First-principles data

| Compound | Case | Method | Remark | Forward intrinsic coercive field (maximum-slope estimate from the switching path) [MV/cm] | Theoretical intrinsic coercivity from the steepest slope of the polarization-reversal path, backward [MV/cm] |
|---|---|---|---|---|---|
| polar Pca2₁ phase of Hf0.5Zr0.5O2 with 6.25 cat.% Cr and compensating vacancies on 1.56% of O sites | zero external stress, one special quasi-random Hf15Zr15Cr2O63 cell, domain-wall-free switching with interchange of the spacer and polar layers | r2SCAN meta-GGA | the same calculation in r2SCAN+rVV10 missed its lab check; another path to the same state is lower; real films switch at far lower fields | 12.1 | 8.7 |
| polar orthorhombic (Pca21) ZrO2 with Ce on 6.25% of the cation sites | (111) film at +2% biaxial strain, one quasi-random Zr30Ce2O64 cell, uniform polarization reversal through the tetragonal structure | DFT (PBEsol) | the same calculation in r2SCAN+rVV10 missed its lab check; the tetragonal structure is distorted; real films switch at far lower fields | 7.1 | 6.7 |
| polar orthorhombic (Pca21) ZrO2 with Sn on 3.12% of the cation sites | stress-free, one quasi-random Zr31SnO64 cell, uniform polarization reversal through the tetragonal structure | DFT-LDA | the same calculation in r2SCAN+rVV10 missed its lab check; real films switch at far lower fields | 10.7 | 10.7 |
| polar orthorhombic (Pca21) ZrO2 with Ti on 18.8% of the cation sites | stress-free, one quasi-random Zr26Ti6O64 cell, uniform polarization reversal through the tetragonal structure | DFT-LDA | the same calculation in r2SCAN+rVV10 missed its lab check; real films switch at far lower fields | 9.6 | 8.8 |
| polar Pca2₁ phase of HfO2 with 3.12 cat.% Ba and compensating vacancies on 1.56% of O sites | (111)-oriented film at -1% epitaxial strain, biaxial, one Hf31BaO63 special quasirandom structure, uniform switching through the Pbcm phase, oxygen ions passing through the cation planes | r2SCAN+rVV10 | this method missed its lab check; real films switch at far lower fields | 18.4 | 20.7 |
| Ti/C co-substituted wurtzite AlN (4.17% of cation sites Ti, 4.17% of anion sites C) | zero stress, single Al46Ti2C2N46 SQS, homogeneous polarization switching via the nonpolar h-BN-like phase | DFT-LDA | the same calculation in r2SCAN+rVV10 missed its lab check; real films switch at far lower fields | 24.5 | 22.4 |
| cation-codoped polar orthorhombic ZrO2 containing La (6.25% of cation sites) and Ta (6.25% of cation sites) | zero external stress, one special quasi-random Zr28La2Ta2O64 cell, domain-wall-free switching with interchange of the spacer and polar layers | DFT-LDA | the same calculation in r2SCAN+rVV10 missed its lab check; real films switch at far lower fields | 7.8 | 9.0 |
| polar orthorhombic (Pca21) HfO2 with Ti on 6.25% of the cation sites | stress-free, one quasi-random Hf30Ti2O64 cell, uniform polarization reversal with the polar and spacer layers swapping roles | r2SCAN+rVV10 | this method missed its lab check; real films switch at far lower fields | 13.2 | 13.3 |
| Sc-doped wurtzite GaN with Sc on 66.7% of cation sites | zero stress, single Sc32Ga16N48 SQS, homogeneous polarization switching via the nonpolar h-BN-like phase | r2SCAN meta-GGA | the same calculation in r2SCAN+rVV10 missed its lab check; real films switch at far lower fields | 3.0 | 2.6 |
| polar orthorhombic (Pca21) HfO2 with 6.25% Ce on the cation sites, the dopants filling adjacent cation planes in turn, normal to the b axis | shift-across path via Pbcm (O crosses the cation planes), homogeneous reversal, Hf30Ce2O64 cell, zero stress | DFT-LDA | the same calculation in r2SCAN+rVV10 missed its lab check; real films switch at far lower fields | 17.5 | 17.5 |
| La-doped wurtzite GaN with La on 8.33% of cation sites | film orientation (0001), biaxial strain +3%, one Ga44La4N48 SQS, switching path: uniform, via layered hexagonal | DFT-LDA | the same calculation in r2SCAN+rVV10 missed its lab check; real films switch at far lower fields | 32.3 | 32.0 |
| polar orthorhombic HfO2 (space group 29) with a cation-site Ti fraction of 6.25% | (111) film, 0% biaxial strain, Hf30Ti2O64 SQS cell, homogeneous polarization switching with polar and spacer layers interchanged | r2SCAN meta-GGA | the same calculation in r2SCAN+rVV10 missed its lab check; real films switch at far lower fields | 9.4 | 9.3 |
| Mo-substituted orthorhombic Pca2_1 ZrO2 (Mo on 6.25% of cation sites) compensated by vacancies on 3.12% of cation sites | zero external stress, one special quasi-random Zr29Mo2O64 cell, domain-wall-free switching with interchange of the spacer and polar layers | r2SCAN meta-GGA | the same calculation in r2SCAN+rVV10 missed its lab check; the saddle didn't fully converge; another path to the same state is lower; real films switch at far lower fields | 10.1 | 9.9 |
| Si-doped, O-deficient polar orthorhombic Pca2_1 HfO2 with Si on 6.25% of cation sites and uncompensated vacancies on 3.12% of O sites | zero external stress, single Hf30Si2O62 SQS cell, concerted ferroelectric switching by O migration across the cation layers via Pbcm | DFT (PBEsol) | the same calculation in r2SCAN+rVV10 missed its lab check; real films switch at far lower fields | 32.6 | 21.0 |
| Pca2_1 HfO2:(La,Y) with 6.25% La and 6.25% Y on the cation sublattice and 3.12% charge-compensating V_O on the O sublattice | zero external stress, single Hf28La2Y2O62 SQS cell, concerted ferroelectric switching by O migration across the cation layers via Pbcm | DFT-LDA | the same calculation in r2SCAN+rVV10 missed its lab check; real films switch at far lower fields | 27.3 | 17.6 |
| B-doped wurtzite Ga0.75Sc0.25N with B on 2.08% of cation sites | zero stress, single Ga35Sc12BN48 SQS, homogeneous polarization switching via the nonpolar h-BN-like phase | DFT-LDA | the same calculation in r2SCAN+rVV10 missed its lab check; real films switch at far lower fields | 23.7 | 23.8 |
| polar orthorhombic (Pca21) Hf0.5Zr0.5O2 with Pb on 9.38% of the cation sites and compensating vacancies on 4.69% of the O sites | stress-free, one quasi-random Zr15Hf14Pb3O61 cell, uniform polarization reversal with oxygen crossing the cation planes, through Pbcm | r2SCAN meta-GGA | the same calculation in r2SCAN+rVV10 missed its lab check; real films switch at far lower fields | 14.9 | 15.6 |
| polar Pca2₁ phase of Hf0.5Zr0.5O2 with 3.12 cat.% Ba and compensating vacancies on 1.56% of O sites | zero external stress, single Zr16Hf15BaO63 SQS cell, concerted ferroelectric switching by O migration across the cation layers via Pbcm | r2SCAN meta-GGA | the same calculation in r2SCAN+rVV10 missed its lab check; real films switch at far lower fields | 16.8 | 17.7 |
| Mg/O co-substituted wurtzite AlN (8.33% of cation sites Mg, 8.33% of anion sites O) | zero stress, single Al44Mg4N44O4 SQS, homogeneous polarization switching via the nonpolar h-BN-like phase | r2SCAN meta-GGA | the same calculation in r2SCAN+rVV10 missed its lab check; real films switch at far lower fields | 27.7 | 27.8 |
| P6_3mc ZnO | (0001) film, 0% biaxial strain, homogeneous polarization switching via the h-BN-like structure | DFT-LDA | the same calculation in r2SCAN+rVV10 missed its lab check; real films switch at far lower fields | 30.8 | 30.7 |
| noncentrosymmetric orthorhombic Pca2₁ polymorph of Hf0.5Zr0.5O2 | (001) film, -3% biaxial strain, Hf16Zr16O64 SQS cell, homogeneous polarization switching with polar and spacer layers interchanged | r2SCAN+rVV10 | this method missed its lab check; real films switch at far lower fields | 16.9 | 16.8 |
| polar orthorhombic (Pca21) HfO2 with Y on 6.25% of the cation sites, Sc on 6.25% of the cation sites and compensating vacancies on 3.12% of the O sites | stress-free, one quasi-random Hf28Y2Sc2O62 cell, uniform polarization reversal through the tetragonal structure | DFT-LDA | the same calculation in r2SCAN+rVV10 missed its lab check; real films switch at far lower fields | 9.1 | 6.0 |
| polar orthorhombic Hf0.5Zr0.5O2 (space group 29) with a cation-site Ge fraction of 6.25% | (001) film, -2% biaxial strain, Hf15Zr15Ge2O64 SQS cell, homogeneous polarization switching with polar and spacer layers interchanged | DFT-LDA | the same calculation in r2SCAN+rVV10 missed its lab check; real films switch at far lower fields | 10.7 | 10.4 |
| Si-doped, O-deficient polar orthorhombic Pca2_1 Hf0.5Zr0.5O2 with Si on 6.25% of cation sites and uncompensated vacancies on 3.12% of O sites | zero external stress, single Hf15Zr15Si2O62 SQS cell, concerted ferroelectric switching by O migration across the cation layers via Pbcm | r2SCAN meta-GGA | the same calculation in r2SCAN+rVV10 missed its lab check; the polar phase is strongly distorted; real films switch at far lower fields | 32.0 | 19.9 |